DFT-r2SCAN gives cleavage through a sheet of S on Cu sites in the (111) plane of Cu (space group No. 225) (1 S per primitive in-plane unit cell (planar density 18.09 × 10¹⁴ cm⁻²), electrically neutral cell, fracture plane between layers originally 2.06 Å apart) (remark: not checked against measurements) a change in rigid work of separation per S atom relative to the pure crystal of -0.67 eV, a critical cleavage stress σ_c for rigid separation of 9.64 GPa and a relative change in maximum cleavage stress compared with the pristine crystal of -56.6 %.